| Crystal | Symmetry | Case | Theory | Remark | Result |
|---|---|---|---|---|---|
| gas-phase dissociation CuCl(NCMe)⁺ → Cu(NCMe) + Cl⁺ | - | NCMe: acetonitrile | ωB97M-V//ωB97X-D3(BJ) | not checked against measurements; unsure, as CCSD(T) disagrees; the double hybrid and the other functionals disagree | dissociation energy at 0 K 9.39 eV |
| amorphous HfO$_2$ with 6.7 OH/nm² | - | reaction Hf(NMe2)4 → HfC8H24N4(H)* (in which the surface's O-H bond parts, with what it took from the surface in brackets; Hf(NMe2)4 = tetrakis(dimethylamido)hafnium) at a full inhibitor layer of trichloro(propyl)silane (bound by Si(nPr)Cl3 + H* → SiC3H7Cl2* + HCl; 2.5 per nm²), less one molecule per cell,, 1.19 nm² surface unit cell, gas-phase pressure of 10 Pa | transition-state theory on rev-vdW-DF2//r²SCAN+rVV10 | not checked against measurements; a product has no bond to the surface, and might desorb; one patch of a glass that a learned potential made; the product can fall back, so it assumes a further step that takes 1 s; with estimated vibrations | log10 of the net rate per site in s⁻¹, ignoring competing reactions (150 °C) -12.2; log10 of the net rate per site in s⁻¹, ignoring competing reactions (250 °C) -13.9; log10 of the net rate per site in s⁻¹, ignoring competing reactions (350 °C) -15.0 |
| H* + TaBr$_2$* → HBr* + TaBr* on Al-terminated Al$_3$Ta(110) | - | - | optB88-vdW//rev-vdW-DF2 | the same calculation in rev-vdW-DF2 missed its lab check | activation barrier from the separately adsorbed reactants 1.87 eV |
| amorphous InGaZnO$_4$ with 6.9 OH groups/nm² | - | surface O atom (bonded to H and Ga, and to Ru of the adsorbate; donating an H bond to O; 0.4 Å below the adsorbate-free surface's top heavy atom) beside intact adsorbed RuO4, at a coverage of 0.86/nm² | r²SCAN on r²SCAN+rVV10 geometries | one small patch, and a learned potential made the glass; the surface is metastable, as it has a lower form; less sure, as electrons probably drifted into a level that the hole pulls down | Bader charge of O (with the core hole, counting its charge) -0.81 e |
| free-standing (110) slab of tetragonal (P42/nmc) Hf$_{0.5}$Zr$_{0.5}$O$_2$ with 2 cation layers | - | indexed on a 3.6 × 3.6 × 5.2 Å cell, Hf and Zr in alternate planes, in-plane lattice relaxed, with areas as cut, bare, held to its symmetry | r²SCAN+rVV10 | not checked against measurements; the film left that phase as it relaxed, and what it became depends on the search | excess energy per surface area (mean of both faces, relative to the crystal) 3.007 J/m²; energy relative to the bulk monoclinic (P21/c) phase 2556.3 meV per cation; magnitude of the difference between its faces' vacuum levels 0.00 eV |
| N occupying the oxygen site in amorphous 2:2:1 In-Ga-Zn oxide | - | at an O site originally bonded to In at 2.12 Å, Zn at 2.13 Å, In at 2.19 Å, In at 2.25 Å, Fermi level at the conduction band minimum, against ½N2 and ½O2 | HISS | a learned potential made the glass; not checked against measurements, and a related check on crystals missed; one site in one model | formation energy (charge +1) 5.88 eV; formation energy (charge -1) 3.46 eV |
| bare WC(0001), ending in W | - | etch step HF(g) → F (on 1 W) + H (on 3 W) (HF breaking its H-F bond), simulation cell with a 0.88 nm² cross-section parallel to the surface | r²SCAN+rVV10 | not checked against measurements | activation barrier (from the adsorbed state) 0.09 eV; transition-state energy (relative to the separated reactants) -0.35 eV; reverse barrier 1.61 eV |
| Cu(111) (clean surface) | - | H2O adsorbed on a full inhibitor layer of pyridine (bound by pyridine → C5H4N* + ½ H2; 4.7 per nm²), cell footprint 1.48 nm² | optB88-vdW//r²SCAN+rVV10 | r2SCAN+rVV10 missed its lab check on layers' densities and losses | molecular adsorption energy (negative if bound) -0.32 eV |
| amorphous Al$_2$O$_3$ with 7.2 OH/nm² | - | reaction C2H5O* + H2 → C2H6O + H* at a full inhibitor layer of iodoethane (bound by EtI + H* → C2H5* + HI; 4.5 per nm²), 1.11 nm² surface unit cell, gas-phase pressure of 10 Pa | transition-state theory on r²SCAN+rVV10 | this method missed its lab check on layers' densities and losses; one patch of a glass that a learned potential made; the slab has a lower form | Arrhenius activation energy of desorption of the gaseous product (250 °C) 0.57 eV; log10 of the prefactor of desorption of the gaseous product in s⁻¹ (250 °C) 18.2; log10 of the rate constant of desorption of the gaseous product in s⁻¹ (250 °C) 12.8 |
| monocation [CoF(H$_2$O)$_5$]⁺ in water solution | - | octahedral coordination, spin quartet | B3LYP-D4/C-PCM with 12 explicit outer waters | - | mean bond length from Co to F 2.086 Å; mean bond length from Co to water 2.138 Å; number of hydrogen bonds donated to the outer waters 10; number of hydrogen bonds accepted from the outer waters 6 |
| dissociation of adsorbed SiBrCl$_2$ into SiCl$_2$* and Br* on Si-terminated Mo$_3$Si(110) | - | - | harmonic transition-state theory on r²SCAN+rVV10//rev-vdW-DF2 | the same calculation in rev-vdW-DF2 missed its lab check on barriers | log10 of the forward rate constant in s⁻¹ (200 °C) 10.2; log10 of the forward rate constant in s⁻¹ (300 °C) 10.6; log10 of the forward rate constant in s⁻¹ (400 °C) 11.0; log10 of the backward rate constant in s⁻¹ (300 °C, per site at unit coverages) 10.7 |
| gaseous Si(OH) | - | name: hydroxosilicon | ωB97M-V without VV10//ωB97X-D3(BJ) | - | dipole moment 1.38 D |
| zincite (zinc monoxide) | - | F$_{O}$-Na$_{Zn}$ associate, charge 0, atom: O with 3 Zn at 1.91 to 1.92 Å and 1 Na at 2.16 Å, 2.2 Å from the defect | HSE06 ΔSCF on r²SCAN geometries | such values missed their lab check | core-level O 1s binding-energy shift (relative to the perfect crystal) -0.75 eV |
| Zn-substituted wurtzite Al$_{0.75}$Sc$_{0.25}$N, 6.25% on cation sites, with 2.08% of N sites vacant to compensate | - | 0 GPa, Al$_{33}$Sc$_{12}$Zn$_3$N$_{47}$ quasirandom supercell, single configuration | r²SCAN | - | longitudinal sound speed along c at open circuit 8.98 km/s |
| polar orthorhombic ZrO$_2$ whose cation sites are 6.25% La and 6.25% Gd, with 3.12% of the O sites vacant to compensate | - | 0 GPa, Zr$_{28}$La$_2$Gd$_2$O$_{62}$ quasirandom supercell, single configuration | r²SCAN+rVV10 | the polar phase is strongly distorted | density 6.142 g/cm³; effective polar phonon frequency 258 cm-1 |
| the reaction CH3C(CH)O* + O* → CH3C(C)O* + OH* on Co(0001) | - | - | rev-vdW-DF2 | this method missed its lab check | activation barrier from the separately adsorbed reactants 1.27 eV |
| interstitial H in amorphous In-Ga-Zn oxide (In:Ga:Zn = 1:3:6) | - | - | DD-PBE0 | a learned potential made the glass; the activation energy is too high, to judge by measurements | standard deviation over samples of the long-range migration barrier from the deepest site (charge +1) 0.08 eV |
| α-quartz silicon(IV) oxide | P3$_2$21 | Bi$_{Si}$ defect, total magnetization (μB): 0 for q = +1, 1 for q = 0 | HSE06 + one-dimensional multiphonon theory | such values missed their lab check badly, and real capture can be far faster | direct multiphonon capture cross-section at 300 K (hole capture at charge 0) 1.1e-16 cm²; direct multiphonon capture cross-section at 150 K (hole capture at charge 0) 8.9e-17 cm²; direct multiphonon capture cross-section at 450 K (hole capture at charge 0) 1.5e-16 cm²; direct multiphonon capture coefficient at 300 K (hole capture at charge 0) 6.4e-10 cm³/s; activation energy of the capture cross-section near 300 K (hole capture at charge 0) 0.02 eV |
| the gas-phase reaction SiMe3(NHSiMe3) + H2O → SiMe3(OH) + SiMe3(NH2) | - | - | ωB97M(2)//PBE0-D3(BJ) | not checked against measurements; the barrier from the reactants' complex may be much higher | activation enthalpy at 298 K (one step, from separated reactants) 113.5 kJ/mol |
| pristine TiN(100) | - | MoCl5 adsorbed on a full inhibitor layer of butyltrihydroxysilane (bound by Si(nBu)(OH)3 → SiC4H11O3* + ½ H2; 5.6 per nm²), less one molecule per cell,, cell footprint 1.78 nm² | r²SCAN+rVV10 | the adsorbed precursor is ionized, so this holds only at about one per cell | shortest distance from the molecule's Cl to an inhibitor's H 2.67 Å; height of the precursor's Mo above the undisturbed layer's top heavy atom 1.4 Å; net Bader charge of the adsorbed molecule -0.66 e |
| regular Si-O bond near the interface of orthorhombic Hf0.5Zr0.5O2(100) on amorphous SiO2 | - | 0.6 Å into the amorphous SiO2 from interface 1, total charge 0, reaction: among the atoms of Si-O + HF, a step that breaks Hf-O, Hf-O, Si-O, Si-F and O-H and forms Hf-O, Hf-O, Si-F, Si-O and O-H | r²SCAN | one path at one site in one model; may include a change elsewhere in the stack; not checked against measurements | reaction energy (final less initial state) 1.94 eV |
| amorphous 1:1:2 indium-gallium-zinc oxide | - | Zn atom (bonded to 4 O at 1.93 to 2.04 Å), pristine, quenched model 6 | r²SCAN with semicore states | such values missed their lab check; a learned potential made the glass | quadrupole coupling C_Q of ⁶⁷Zn 13.7 MHz |
| HF-covered Ge(100), 4.7 molecules/nm² adsorbed on the clean p(2×2) buckled-dimer reconstruction | - | removal of one surface atom as GeF4(g), simulation cell with a 1.28 nm² cross-section parallel to the surface | r²SCAN+rVV10 | not checked against measurements; a rebuilt layer, which a real surface needn't reach; an upper bound | removal energy (at the easiest site found, with any ligands taken from the surface) 3.31 eV |
| bare GaN(10$\bar{1}$0) with an in-plane strain of −3.0% | - | reaction NH3(g) → NH2* + H* (dissociative adsorption; NH2 goes to the Ga atom and H to the N atom) at two bonded surface atoms (bare Ga and bare N), cell cross-section 1.24 nm² parallel to the surface | transition-state theory on rev-vdW-DF2//r²SCAN+rVV10 | r2SCAN+rVV10 missed its lab check on barriers | log10 of the rate constant of crossing the barrier in s⁻¹ (from the adsorbed state, 700 °C) 9.1; log10 of the rate constant of crossing the barrier in s⁻¹ (from the adsorbed state, 900 °C) 9.9; log10 of the rate constant of crossing the barrier in s⁻¹ (from the adsorbed state, 1100 °C) 10.4 |
| a-SiO$_2$/a-InGaZnO$_4$ interface with a nearby oxygen vacancy | - | at a depth of 5.6 Å in amorphous SiO$_2$ from interface 1, 2-fold coordinated by Si | TASK | one site in one model; one charge is only metastable; not converged with the cell's size; the same calculation in HSE06 missed its lab check | transition level above valence band of amorphous InGaZnO4 (+1/0) 2.52 eV |
| GaAs (F-43m) with C on 3.7% of the As sites (8.1×10²⁰ cm⁻³) | - | periodic array of neutral dopants, at the undoped r2SCAN lattice, no spin-orbit coupling | HSE06 on r²SCAN geometries | this method missed its lab check | theoretical change in the band gap on doping (between the host-like band edges) -0.254 eV |
| C$_2$H$_4$ on a fluorinated β-Ga$_2$O$_3$(010) slab with 2.9 terminal and 8.7 bridging F per square nanometre | - | associative (non-dissociative) adsorption at 0.73 nm⁻² | rev-vdW-DF2//r²SCAN+rVV10 | not checked against measurements; the surface is metastable, as it has a lower form; a bond of the surface opens | adsorption energy (negative if bound) -0.66 eV |
| gas-phase reaction WOBr → WO + Br | - | - | ωB97M-V//PBE0-D3(BJ) | not checked against measurements; spin-orbit coupling is treated only roughly; a ground state's spin is unsure | reaction enthalpy at 298 K 362.1 kJ/mol |
| amorphous 1:4:1 indium-gallium-zinc oxide | - | Ga atom (neighbours O at 1.83, 1.84 and 1.86 Å; nearest metal Zn at 2.81 Å; 1.77 Å from the defect) with the most spin in its sphere at an O vacancy (charge +1; the missing O was bonded to 2 Ga and 1 Zn; nearest metals Zn at 1.8 Å, Ga at 1.8 Å, Ga at 2.3 Å, Zn at 3.5 Å and In at 3.6 Å) | LAK on r²SCAN geometries | not checked against measurements; a learned potential made the glass; the isotropic part lacks core polarization; this form is never the stable one in HSE06 | isotropic ⁶⁹Ga hyperfine coupling 1820 MHz; principal ⁶⁹Ga hyperfine value (smallest in size) 1742 MHz; principal ⁶⁹Ga hyperfine value (middle in size) 1745 MHz; principal ⁶⁹Ga hyperfine value (largest in size) 1973 MHz |
| rutile tin(IV) oxide | P4$_2$/mnm | Ga$_{Sn}$ defect, charge +1, spin 1, about C2v symmetry, nucleus: O with 2 Sn at 2.19 Å and 1 Ga at 2.21 Å, with the most spin, mean of 2 alike | DD-PBE0 on HSE06 geometries | - | isotropic ¹⁷O hyperfine coupling a -25.8 MHz; axial ¹⁷O hyperfine coupling b (A∥ = a + 2b) -66.3 MHz; quadrupole coupling eQVzz/h of ¹⁷O -13.5 MHz; net spin on the atom (in its Voronoi cell) 0.907 electrons |
| gas-phase reaction CH3C(O)OH + Si(OCH3)(OSiH3)3 → CH3OH + Si(OSiH3)3(OC(O)(CH3)) | - | second reactant: a molecular model of a methoxy group; surface modeled: silica | PBE0-D3(BJ)//ωB97X-D3(BJ) | not checked against measurements | reaction enthalpy at 298 K 5.3 kJ/mol |
| Ga-P bond-breaking step in wet etching of GaP (modeled by the Ga(OH)$_2$(H$_2$O)-PH$_2$ cluster) by liquid water | - | model with 2 extra explicit waters, bond hydrolysis in pure water | DLPNO-CCSD(T)/CBS//B3LYP-D4 plus ωB97M-V/SMD solvation | this method missed its lab check; in ωB97M-V/SMD it lies below a neighboring minimum, so is no barrier from that side; includes the metal's uptake of water; the metal may hold too few waters | Gibbs energy of the second transition state relative to the separated reactants (Ga-P breaks, 25 °C) 19.3 kJ/mol |